DFT results

AlGa (R-3m), on the lattice of MgGa by DFT (PBEsol) -> bulk resistivity at room temperature 11.8 micro-ohm cm
AgZn₃ (Cmmm) by DFT (PBEsol) -> bulk resistivity at room temperature 6.0 micro-ohm cm
MoSi (Cmcm) by DFT (r2SCAN) -> bulk resistivity at room temperature 20.8 micro-ohm cm
SnZnZr₄C₂ (P-6m2) by DFT (PBEsol) -> bulk resistivity at room temperature 56.3 micro-ohm cm
AlTiY (P4/nmm) by DFT (PBEsol) -> bulk resistivity at room temperature 105.4 micro-ohm cm
VTaB₄ (P6/mmm), (2+2) SL by DFT (PBEsol) -> bulk resistivity at room temperature 10.2 micro-ohm cm
Mo₂Ti₂C₃N (Cmmm) by DFT (PBEsol) -> bulk resistivity at room temperature 28.9 micro-ohm cm
VNb₃Ta₄ (P4/mmm) by DFT (r2SCAN) -> bulk resistivity at room temperature 24.1 micro-ohm cm